First-principles data

| formula | space group | system | theory | computed E_gap [eV] | experiment |
|---|---|---|---|---|---|
| MgO | I4/m | - | B3LYP | 5.30 | MgO (phase not stated): band gap 7.8 eV (bulk value, approximate) |
| Al5P2As2Sb | R3m | - | optB86b-vdW | 0.35 | - |
| Al3P2As | Cm | - | DFT-LDA | 1.31 | - |
| Ag3Sr2 | Immm | - | DFT (PBEsol) | 0.00 | - |
| KAlSe2O8 | C2/m | - | hybrid DFT (HSE06) | 5.56 | - |
| In2AgNi | P-3m1 | - | PBEsol+DMFT | 0.00 | - |
| CuSrH3 | Cmc21 | under 10 GPa pressure | HISS | 2.83 | - |
| Ba5Sb2OTe | P4/mmm | on the lattice of Ba5Sb2OSe | TASK | 1.62 | - |
| MnScAsO | P4/nmm | (001)-plane biaxial strain: +1% | optB88-vdW | 0.00 | - |
| Mg2Hg3Se5 | R3m | - | DFT (PBEsol) | 0.00 | - |
| Sc2GaN3 | I4/mmm | +2% biaxial strain in the (001) plane, other dimensions held | WC | 0.44 | - |
| In6PSb5 | C222 | under 0.5 GPa pressure | hybrid DFT (HSE06) | 0.41 | - |
| Zn3S2Se | P31m | - | TASK | 3.48 | - |
| Ti4N3 | Cmmm | - | HSEsol | 0.00 | - |
| W3TiN4 | P-6m2 | - | hybrid DFT (HSE06) | 0.00 | - |
| AlAgMg2Te4 | I-42m | - | PBEsol+D3(BJ) | 1.81 | - |